We ran r2SCAN + one-dimensional multiphonon theory with HSE06 coupling on a silicon vacancy adjacent to hydrogen at an interstitial site (V_Si–H_i) in β-Si3N4 (P6_3/m) (total magnetic moment 1 μB for q = 0 and 0 μB for q = -1) (remark: from an extrapolated curve; near or past the s-wave limit, so it only shows fast capture; such values missed their lab check badly, and real capture can be far faster) and found that its direct multiphonon capture cross-section at 300 K (hole capture at charge -1) is 3.9e-13 cm².
We ran rev-vdW-DF2 on a bilayer of GaSe-type GaInSe2 (Se-Ga-In-Se from the bottom) on ZrSe2 sliding from AbC AccA to AbC BaaB stacking (anion positions in capital letters, lowest plane first, strained to remove the lattice mismatch) (remark: not checked against measurements) and found that its lattice constant is 3.834 Å, its change in the electrostatic potential step (vacuum above minus below) is -107.3 mV and its switchable 2D polarization (half the magnitude of the change in the vertical dipole per area) is 0.475 pC/m.
When an O atom (bonded to 4 In; 2.86 Å from the defect) at an O vacancy (charge +2; the missing O was bonded to 2 In and 1 Zn; nearest metals Zn at 2.3 Å, In at 2.5 Å, In at 2.9 Å, Zn at 3.2 Å and In at 3.2 Å) in amorphous oxide of In and Zn in the atomic ratio 5:1 is calculated with HSE06 on r2SCAN geometries (remark: such values missed their lab check; a learned potential made the glass), the quadrupole coupling C_Q of ¹⁷O is 4.40 MHz.
We ran r²SCAN on As on Ga's site at the Ga core of the perfect 60° dislocation in GaP (F-43m) (Burgers vector 1/2⟨110⟩, line along ⟨110⟩, glide plane (111), core structure: glide set, with a 5/7 ring and a single period, one defect per 15.4 Å of line) (remark: this method missed its lab check in Si) and found that its binding energy to the dislocation (positive if they attract, Fermi level at mid-gap, charge 0 at the core and +1 in the bulk) is 2.93 eV and its binding energy to the dislocation (positive if they attract, charge 0) is 2.87 eV.
We ran HSE06-D3(BJ)//r2SCAN+rVV10 on the reaction H2(g) + CH3* → H* + CH4(g) (exchange with a surface group; the molecule's H atom bonds to the surface group's C atom, and the rest of the molecule stays on the surface) at a surface In atom at the trench's edge on otherwise clean InAs(001)-β2(2×4) (a neighbouring As bears H, 2.96 nm² cell) (remark: not checked against measurements) and found that its activation barrier (from the adsorbed state) is 1.43 eV, its transition-state energy (relative to the separated reactants) is 1.30 eV, its reverse barrier (from the adsorbed products) is 1.52 eV and its overall barrier (largest rise from any state to a later one, desorption included) is 1.43 eV.
When the band of the C-H stretch of CH3 bonded to N (the higher in wavenumber of 2 such; one mode per cell) at the reacting site after the step Ge-H* + Hf(NEtMe)4 → Ge-NEtMe* + HfH(NEtMe)3 on H-terminated Ge(100)-(2×1) (one H per dimer atom) (1.3 nm² surface cell) is calculated with PBEsol (remark: the product may have lower forms), the harmonic wavenumber is 2955 cm-1.
When Si-O hydrolysis of SiF3-OZr(OH)3(aq) by H2O (Zr silicate cluster) (associative reaction in pure water with 3 more waters included explicitly, alternative to the lowest route found) is calculated with LC-ωPBE-D3(BJ)/SMD//B3LYP-D4 (remark: this method missed its lab check; the metal has fewer neighbors than in many solids, so may react far more easily than its film; the metal may hold too few waters; forms with a further bridge, which can be much lower, were left out), the Gibbs energy barrier at 25 °C (largest rise from the reactants or any minimum reached first) is 55.8 kJ/mol.
When a •N=Si2 center near the Si3N4 interface with polar Al0.25Ga0.75N surfaces (depth 2.6 Å in a-Si3N4 from interface 2 with the N face (000-1) of Al0.25Ga0.75N) is calculated with HISS (remark: one site in one model; shallow levels aren't counted), the stable charge with the Fermi level at the VBM of Al0.25Ga0.75N is 1 e and the stable charge with the Fermi level at the CBM of Al0.25Ga0.75N is -1 e.
When a ferroelectric o-phase (Pca21) Hf0.5Zr0.5O2 (001) layer between two grounded W (110) contacts (8 cation planes thick, ordered alloy, bcc W strained to fit the film, abrupt single-domain model, polarization counted from cubic fluorite, with Hf in place of all the outermost cations at its top interface) is calculated with PBEsol on r2SCAN+rVV10 geometries (remark: not checked against measurements), the difference between the polarities in the two interfaces' mean electron barrier (polarized up minus down) is -0.01 eV and the energy difference between the polarities (polarized up minus down) is 0.02 J/m².
We ran LAK with a full core hole on r2SCAN geometries on an O atom (of a hydroxyl; neighbours Ga at 1.94 Å (which has 5 O), In at 2.29 Å (6 O), In at 2.62 Å (6 O); H at 0.972 Å; 0.97 Å from the defect) at interstitial H (charge +1; as a hydroxyl; nearest metals Ga at 2.5 Å, In at 2.7 Å, Ga at 2.9 Å, In at 3.1 Å and Zn at 3.1 Å) in InGaZnO4 (amorphous, quench rate = 3 K/ps) (1 eV broadening, energies calibrated against the measured ZnO peak) (remark: such values missed their lab check; a learned potential made the glass) and found that its onset of the O K-edge absorption (where the cross-section reaches 0.25 Mb) is 533.63 eV, its centroid of the O K-edge absorption (over 528 to 548 eV) is 538.89 eV, its peak energy of the O K-edge absorption (1st of 2 peaks) is 535.5 eV and its peak energy of the O K-edge absorption (2nd of 2 peaks) is 539.1 eV.
We ran DD-PBE0 on HSE06 geometries on an osmium substitutional on indium (OsIn) in bixbyite In2O3 (Ia-3) (charge +3, spin 1, on the In site with 6 O at a mean 2.19 Å, about C2 symmetry, nucleus: In with 6 O at 2.10 to 2.38 Å, 3.92 Å from the atom with the most spin, mean of 2 alike) (remark: the isotropic part lacks core polarization) and found that its isotropic ¹¹⁵In hyperfine coupling a is 6.10 MHz and its axial ¹¹⁵In hyperfine coupling b (A∥ = a + 2b) is 0.42 MHz.
When a titanium substitutional on gallium adjacent to a gallium vacancy (TiGa–VGa) in monoclinic Ga2O3 (charge +1, spin 1/2, on the Ga site with 4 O at a mean 1.84 Å and the Ga site with 4 O at a mean 1.84 Å, about C2 symmetry, nucleus: Ga with 6 O at 1.91 to 2.09 Å, 4.48 Å from the atom with the most spin, mean of 2 alike) is calculated with r2SCAN on HSE06 geometries (remark: the ground state is unsure; may be spin-contaminated), the quadrupole coupling eQVzz/h of ⁶⁹Ga is -13.2 MHz and the net spin on the atom (in its Voronoi cell) is 0.004 electrons.
When the ligand transfer F* + BBr3 → Br* + BFBr2, which hands Br to a top Sc atom (originally bonded to 5 F) on ScF3(100) at its fivefold site (1.62 nm² cell) is calculated with r2SCAN+rVV10, the length of the new Br-Sc bond in the product is 2.82 Å.
When the etch step (*O)SiCl3 + HF(g) → *OH + SiCl3F(g) (HF breaking the last Si-O back bond; once the site has reacted with 2 HCl) on SiO2(101) (α-cristobalite, 4.9 Cl/nm²) (cell area 1.63 nm²) is calculated with r2SCAN+rVV10, the zero-point correction to the activation barrier (from the adsorbed state) is -0.09 eV, the zero-point correction to the transition-state energy (relative to the separated reactants) is 0.00 eV, the zero-point correction to the adsorption energy before reaction is 0.09 eV and the zero-point correction to the reaction energy (from the separated reactants to the separated products) is 0.08 eV.
When a surface F atom (bonded to Al; 0.2 Å below the adsorbate-free surface's top heavy atom; one of 3 alike) beside intact adsorbed H2O on AlN(0001), with three F for every four top Al atoms (coverage 1.00 per nm²) is calculated with HSE06 ΔSCF on r2SCAN+rVV10 geometries (remark: its lab check passed, but had no case like this; the slab has an unscreened polarization field; the slab's own field lowers the top's lines by roughly 0.55 eV against the substrate's; a bond of the surface opens), the core-level F 1s binding energy (from the vacuum level of the adsorbate-free surface, calibrated to one measured line) is 690.79 eV.
When (111) cleavage with As replacing Ir atoms at the fracture plane in Ir (Fm-3m) (3.91 As atoms/nm² (1 per 4 primitive surface cells), charge-neutral supercell, cleaved between atomic layers 2.22 Å apart) is calculated with RPBE on rescaled r2SCAN geometries (remark: not checked against measurements), the change in the rigid work of separation per As atom (from the pure crystal's) is -1.32 eV, the peak traction (in rigid separation, estimated at r2SCAN's peak opening) is 29.3 GPa and the relative change in the peak traction (from the pure crystal's, estimated at r2SCAN's peak opening) is -21.4 %.
We ran HSE06 on an oxygen substitutional on carbon adjacent to a titanium substitutional on silicon (OC–TiSi) in 4H-SiC (4H polytype, charge +1, spin 1/2, on the hexagonal site of C and the quasi-cubic site of Si, about Cs symmetry, nucleus: Si with 3 C at 1.83 to 1.86 Å and 1 O at 1.92 Å, 3.04 Å from the atom with the most spin) (remark: the isotropic part lacks core polarization) and found that its principal ²⁹Si hyperfine value (smallest in size) is -8.41 MHz, its principal ²⁹Si hyperfine value (middle in size) is -8.81 MHz and its principal ²⁹Si hyperfine value (largest in size) is -9.06 MHz.
When tantalum atoms randomly occupying zirconium lattice sites in ZrN (Fm-3m) (Zr-site fraction 24%, overall site fraction 12.0/100) is calculated with PBEsol, the typical distance from Ta to the nearest Ta is 3.14 Å, the typical distance from Ta to the nearest Zr is 3.15 Å, the typical distance from Ta to the nearest N is 2.20 Å, the typical distance from Zr to the nearest Zr is 3.17 Å, the typical distance from Zr to the nearest N is 2.25 Å and the typical distance from N to the nearest N is 3.11 Å.
We ran PBEsol on HSE06 geometries on a selenium substitutional on oxygen (SeO) in monoclinic ZrO2 (P2_1/c) (charge -1, spin 1/2, on the O site with 3 Zr at a mean 2.09 Å, about C1 symmetry, nucleus: Zr with 7 O at 2.06 to 2.29 Å, 3.13 Å from the atom with the most spin) (remark: hardly checked against measurements for such a metal; much of the isotropic part may be the PAW potential's error; the isotropic part is numerically unsure by about 3 MHz; the orbital term is left out, and may be large; the isotropic part lacks core polarization) and found that its isotropic ⁹¹Zr hyperfine coupling a is 21.1 MHz.
When a nickel substitutional on tin (NiSn) in cassiterite (SnO2) (charge +1, spin 1/2, about C2v symmetry, nucleus: Sn with 6 O at 2.05 to 2.11 Å, 4.13 Å from the atom with the most spin, mean of 4 alike) is calculated with HSE06 (remark: the isotropic part lacks core polarization), the principal ¹¹⁹Sn hyperfine value (smallest in size) is 9.72 MHz, the principal ¹¹⁹Sn hyperfine value (middle in size) is 10.7 MHz and the principal ¹¹⁹Sn hyperfine value (largest in size) is 10.9 MHz.
We ran r²SCAN on an O atom (neighbours Ga at 1.86 Å (which has 4 O), Ga at 1.91 Å (4 O), In at 2.10 Å (5 O); 1.48 Å from the defect) at an O vacancy (charge +2; the missing O was bonded to 1 In and 2 Ga; nearest metals Ga at 1.9 Å, In at 2.0 Å, Ga at 2.2 Å, In at 2.9 Å and Ga at 3.6 Å) in amorphous In-Ga-Zn-O (In:Ga:Zn = 2:3:1) (remark: not checked against measurements; a learned potential made the glass; includes a lasting rearrangement of the glass; without the cell's charged background, about 0.2 eV higher per unit of positive charge; with the core hole its sign may differ) and found that its initial-state O 1s binding-energy shift (relative to its element's mean in the defect-free film) is 0.81 eV and its initial-state O 1s binding-energy shift (relative to the same atom without the defect) is 0.96 eV.
When CdTe:Na (F-43m, N_Na = 9.0×10²⁰ cm⁻³, 6.25% of Cd sites) (periodic neutral dopants, pristine r2SCAN+rVV10 cell) is calculated with r²SCAN (remark: the same calculation in HSE06 missed its lab check), the change from spin-orbit coupling in the optical effective mass (undoped host with as many holes in rigid bands) is 15 %.
When an O atom (of a hydroxyl; neighbours Zn at 2.04 Å (which has 4 O), Zn at 2.22 Å (5 O), In at 2.52 Å (6 O); H at 0.970 Å; 0.97 Å from the defect) at interstitial H (charge +1; as a hydroxyl; nearest metals Zn at 2.4 Å, Ga at 2.6 Å, Zn at 2.6 Å, Zn at 2.7 Å and In at 2.8 Å) in amorphous In-Ga-Zn-O (In:Ga:Zn = 5:1:6) is calculated with LAK on r2SCAN geometries (remark: such values missed their lab check; a learned potential made the glass), the quadrupole coupling C_Q of ¹⁷O is -6.67 MHz and the field-gradient asymmetry η is 0.36.
When Ca on Sc's site in ScAl7N8 (Cm) (an ordered alloy) is calculated with r²SCAN, the unpaired electrons (charge 0) is 1 and the unpaired electrons (charge -1) is 0.0.